Cu (space group No. 225), In-Pt pair (In on Cu's site and Pt on Cu's site), 108-site supercell by RPBE on rescaled r2SCAN geometries (remark: not checked against measurements; only an order of magnitude, with no vibrational entropy) => log10 of the equilibrium association constant K = [XY]/([X][Y]) in dilute solution at 100 °C (pair and free-solute concentrations per host atom) 2.2, log10 of the equilibrium association constant K = [XY]/([X][Y]) in dilute solution at 400 °C (pair and free-solute concentrations per host atom) 1.9